DFT results

* MoCp2Cl2 adsorbed on Mo(110) precovered with 9.1 NH per nm², surface cell area 1.75 nm²: r2SCAN+rVV10//rev-vdW-DF2 (remark: the same calculation in rev-vdW-DF2 missed its lab check on clean surfaces; the layer rearranges into a higher form than its reference, and a lower one may exist; an adsorbed state may be short-lived; the layer has a lower arrangement that the search missed) binding energy to the surface (negative if bound) -1.93 eV
* HCOOH* dissociation to HCO* + OH* on Ru(0001) with 1.3 chd/nm² preadsorbed, 1.59 nm² cell, chd: 1,3-cyclohexadiene: harmonic transition-state theory on RPBE//rev-vdW-DF2 (remark: the search may have missed a lower arrangement of the layer; any barrier to entering the layer is left out) common logarithm of the reaction probability per surface collision from the gas phase at 300 °C, layer blocking not included -8.8
* Si-terminated fluorite CoSi2(111) / 4 atomic planes of hcp Ti(0001) / Si-terminated fluorite CoSi2(111) junction, bottom-to-top order, 7:12:7 commensurate interface supercell (surface cells per layer), max. strain 1.5%, layer-to-layer twist of close-packed rows 11°, then 11°, top and bottom electrodes aligned: PBEsol + Landauer transport (remark: the same calculation in r2SCAN missed its lab check on sharp joins of pure metals; an idealized interface; a layer is distorted or partly rebuilt; its magnetic state is unsure) area-normalized resistance 3.44 fΩ m², mean electron reflectivity 74.0 %, Landauer conductance per unit area 0.2149 ×10¹⁵ S/m²
* Si0.5Ge0.5(100)-(2×1), with one H on each dimer atom, then modified (H replaced by Cl: 4.9 per nm²), recoil ejection of SiCl from the surface, kick along the outward normal to the group SiCl as a whole, which has 3 Si-Ge bonds to the surface and whose Si lies 2.03 Å below the highest atom, 1.22 nm² cell at 0 K, one trajectory after a recoil of 7.965 eV: r2SCAN molecular dynamics ΔE$_{pot}$ at 120.3 fs 5.81 eV, ΔE$_{pot}$ at 148.9 fs 5.91 eV, ΔE$_{pot}$ at 181.9 fs 6.30 eV
* the reactant complex of the gas-phase protolysis MoCl2F3 + HF → MoClF4 + HCl, doublet: ωB97X-D3(BJ) H-Cl internuclear distance for the bond formed in going from reactants to products 2.50 angstrom, H-Cl Mayer bond order (bond formed by the reaction) 0.05
* reconstructed β-Si$_{3}$N$_{4}$(0001) without any termination, one impact of a neutral 35 eV Ar atom, incidence 0° from the normal, target 0.1 Å from the outermost atom, N, straight path 0.10 Å from N at the top and 1.47 Å from Si located 0.6 Å below the top, T$_{slab}$ = 0 K, depth counted down from the host's highest atom, negative above: r2SCAN molecular dynamics (remark: the slab is thin for this impact; one trajectory, not a mean) projectile depth d(t = 1 fs) -3.37 angstrom, projectile depth d(t = 6 fs) -2.72 angstrom, projectile depth d(t = 11 fs) -2.08 angstrom, projectile depth d(t = 16.1 fs) -1.47 angstrom, projectile depth d(t = 17.2 fs) -1.35 angstrom, projectile depth d(t = 23.2 fs) -0.80 angstrom
* MgZnSe2 (P-4m2), Rh on Zn's site, an ordered alloy: HSE06 emission FWHM at 300 K for hole capture in charge state -1 0.37 eV
* GaAl7N8 (Cm), C on N's site, an ordered alloy, on the 2a site with 3 Al + 1 Ga neighbours at a mean 1.91 Å: DD-RSH-CAM d$_{NN}$(C–N) at q = +3 1.17 angstrom, off-center distance of the C dopant, charge state +3 2.30 angstrom
* free-standing Hf$_{0.5}$Zr$_{0.5}$O$_{2}$ slab (parent phase: polar orthorhombic Pca21, orientation: (011), cation layers: 8), 3 OH⁻ attached to the positive polar surface and 3 H⁺ to the negative one per 75 Å², 1×2 in-plane supercell, polar c axis, Hf planes alternating with Zr planes: r2SCAN+rVV10 (remark: not checked against measurements; it may have no barrier to the lower form; only metastable) vertical distance from cation layer 1 to cation layer 2, counted from the surface with positive bound charge 1.527 angstrom, vertical distance from cation layer 2 to cation layer 3, counted from the surface with positive bound charge 1.899 angstrom, vertical distance from cation layer 3 to cation layer 4, counted from the surface with positive bound charge 1.727 angstrom, vertical distance from cation layer 4 to cation layer 5, counted from the surface with positive bound charge 1.771 angstrom, vertical distance from cation layer 5 to cation layer 6, counted from the surface with positive bound charge 1.740 angstrom, vertical distance from cation layer 6 to cation layer 7, counted from the surface with positive bound charge 1.837 angstrom
* θ-Al$_{2}$O$_{3}$ (C2/m, No. 12), silicon–nitrogen defect pair (Si$_{\mathrm{Al}}$–N$_{\mathrm{O}}$), O site with CN = 4, q = 0, Cs defect geometry: HSE06 at r2SCAN's lattice length of the defect's N-Si bond 1.675 angstrom
* GeS$_{2}$ in non-crystalline form, reaction S-S + NH3 → S-NH2 + H-S of one molecule with one S-S bond, representative 2.06 Å S–S bond, attacked S with 1 S + 1 Ge neighbours, leaving S with 1 S + 1 Ge at 94° to the bond: PBE0-D3(BJ) on r2SCAN+rVV10 geometries (remark: a learned potential made the glass) calculated supercell bandgap at the Γ point prior to insertion of the molecule 2.72 eV, calculated Γ-point band gap of the supercell in the pre-reaction complex 2.84 eV, calculated Γ-point band gap of the product supercell 2.87 eV
* Mo3Al (Pm-3n), Ta migration by the vacancy mechanism, on Mo's site, paired with a vacancy of Mo, rich limits set by the pure elements or spontaneous vacancies, ignoring other compounds: optB86b-vdW on r2SCAN geometries (remark: the same calculation in r2SCAN missed its lab check; an upper bound; diffusion in real samples may be far faster) activation energy of diffusion with equilibrium vacancies, Mo-rich 6.60 eV, activation energy of diffusion with equilibrium vacancies, Al-rich 6.30 eV
* bixbyite In$_{2}$O$_{3}$, cadmium substituting for indium (Cd$_{\mathrm{In}}$), In(C2) site, q = -1, without phonon-carrier scattering, n$_{def}$ = 1e20 cm⁻³, T = 300 K, RTA: HSE06 (partly with r2SCAN force constants) + T-matrix and Boltzmann transport (remark: the same calculation in r2SCAN missed its lab check on dopants that give free carriers; the defect's scattering is probably a little low) frequency below which phonons carry 50% of the heat 1.5 THz, phonon mean free path ℓ at which the normalised accumulated κ is 50% 130 nm
* Ni(CH$_{2}$CHCH$_{2}$)$_{2}$ adsorbate on NiAl(100), Al-terminated: detailed balance with unit sticking on RPBE//rev-vdW-DF2 (remark: the same calculation in rev-vdW-DF2 missed its lab check on binding energies) log10 k$_{des}$ (s⁻¹) at 200 °C -3.9, log10 k$_{des}$ (s⁻¹) at 300 °C 0.1, log10 k$_{des}$ (s⁻¹) at 400 °C 2.8
* amorphous HfO$_{2}$ on single-layer WSe$_{2}$, O atom (bonded to 3 Hf at 1.97 to 2.20 Å; 5.0 Å from the defect's centre; 3.3 Å into the amorphous HfO2 from the interface) at a Se vacancy with added 2 F (charge -2; 1.2 Å into the monolayer WSe2 from the interface) in a stack: r2SCAN ΔSCF on HSE06+D3(BJ) geometries (remark: atoms' shifts narrowly missed their lab check; one small model of the interface) ΔBE (O 1s, same atom, with defect minus without) -0.75 eV
* pristine (111) facet of Pt, ordered monolayer of the phosphonic acid C8H19O3P (R-PO(OH)2 → RPO3* + H2, R = octyl), 3.75 molecules per square nanometre, with 1 in the computational cell: optB88-vdW on rev-vdW-DF2 geometries (remark: not checked against measurements; noisy by about 0.05 eV) surface work function prior to functionalisation 6.00 eV